water-induced Zr–N bond breaking at an oxidized zirconium nitride surface under aqueous conditions (cluster model: Zr(OH)<sub>3</sub>-NHZr(OH)<sub>3</sub>), 3 extra explicit H2O, pure water, hydrolysis reaction by ωB97M-V/SMD//B3LYP-D4 (remark: this method missed its lab check; no saddle was found, so a constrained structure stands in for it; includes the metal's uptake of water; the metal may hold too few waters; forms with a further bridge, which can be much lower, were left out) => G(TS) − ΣG(isolated reactants) for Zr–N bond cleavage at 25 °C -98.2 kJ/mol
aqueous H<sub>2</sub>O<sub>2</sub>/F⁻ oxidation of the Ge-H bond of GeH<sub>3</sub>-H, 3 extra explicit H2O, preassociated etchant at 1 mol/L, concerted oxidation by ωB97M-V/C-PCM//B3LYP-D4 (remark: this method missed its lab check; probably too high, as this functional overestimates saddles with a long O-O bond) => ΔG<sub>TS</sub> relative to separated reactants, Ge-O formation, H-O formation, Ge-H scission, O-O scission and H transfer, 25 °C 176.4 kJ/mol